Simulation summary

Formula & Symmetry & System & Functional & a-axis κ$_{ph}$ within one 100 nm crystallite [W/(m·K)] & Intragranular κ$_{lat}$ along the b axis (grain size 100 nm) [W/(m·K)] & κ$_{L}$ along c in a single 100 nm grain [W/(m·K)] \\
\hline
Sr$_{3}$Zn$_{2}$P$_{4}$ & C2/m, no. 12 & for T = 600 K & r²SCAN & 1.2 & 1.7 & 1.1 \\
SrAl$_{2}$Se$_{2}$S$_{2}$ & Cccm, no. 66 & for T = 300 K & r²SCAN+rVV10 & 3.0 & 1.7 & 1.3 \\